{"compound": "La2YLu3O9", "space_group": "P3m1", "system": "neutral Lu-on-La antisite (site 2 of 2), 60-atom cell", "method": "r²SCAN", "calculated widest gap near the Fermi level [eV]": 3.805, "calculated gap between filled and empty levels [eV]": 3.805}